Calculations on the (11-20) facet of Ga2AlAs3 (P3m1, trigonal) (slab thickness = 10.2 Å) with r²SCAN yield an ionization potential of 5.33 eV. In the lab, SiO2 (amorphous) shows an ionisation energy of 9.4 eV. Calculations on the (001) facet of moganite (silicon dioxide) (slab thickness = 13.7 Å) with GGA-PBEsol yield an ionization potential of 6.76 eV. Calculations on the (100) facet of polar orthorhombic zirconium dioxide (slab thickness = 5.3 Å) with DFT-LDA yield an ionization potential of 7.76 eV. With vdW-DF-cx, we obtain for a 2D sheet of Hf4S5Se3 (Cm, monoclinic) (2 ML) (remark: doubtful) an ionization potential of 6.07 eV. With GGA-PBEsol, we obtain for the (11-20) facet of Sn2GeSeTe2 (P3m1, trigonal) (slab thickness = 4.3 Å) an ionization potential of 4.64 eV. With GGA-PBEsol, we obtain for the (010) facet of CsRbSiBrI5 (Imm2, orthorhombic) (slab thickness = 7.9 Å) an ionization potential of 5.64 eV. With DFT-LDA, we obtain for Sb substituting for S (3-fold site) in a sheet of Bi2S3 (1 in 18) (remark: doubtful) an ionization potential of 5.63 eV. Calculations on the (010) surface of M'-YTaO4 (P2/c) (5.4 Å film) with GGA-PBEsol yield an ionization potential of 7.69 eV. Calculations on the (11-20) facet of In2BAs3 (P3m1, trigonal) (slab thickness = 6.1 Å) with GGA-PBE yield an ionization potential of 4.56 eV. With HSE06@PBE, we obtain for a sheet of HgGeBr5Cl (remark: doubtful) an ionization potential of 7.61 eV. Calculations on the (010) facet of LiCoF4 (P2_1/c, monoclinic) (slab thickness = 7.2 Å) with GGA-PBE (remark: not the ground state) yield an ionization potential of 7.59 eV. When the (110) surface of CdTe (F-43m) is measured, the ionisation energy is 5.78 eV ((110) face, photothreshold). Calculations on the (110) facet of zinc-blende cadmium telluride (F-43m, cubic) (slab thickness = 4.6 Å) with PBEsol+D3 yield an ionization potential of 5.36 eV. With revPBE+D3(BJ), we obtain for a 2D sheet of BiSbSeTe2 (R3m, rhombohedral) (1L) an ionization potential of 5.09 eV. With DFT-LDA, we obtain for the (11-20) surface of AgInSSe (R3m) (3.8 Å film) an ionization potential of 6.24 eV. With DFT-LDA, we obtain for the (11-20) facet of Cs4RhCuC4 (P-3m1, trigonal) (slab thickness = 8.4 Å) an ionization potential of 1.70 eV. With r2SCAN+D4, we obtain for the (11-20) facet of α-lithium aluminum oxide (slab thickness = 4.2 Å) an ionization potential of 5.47 eV.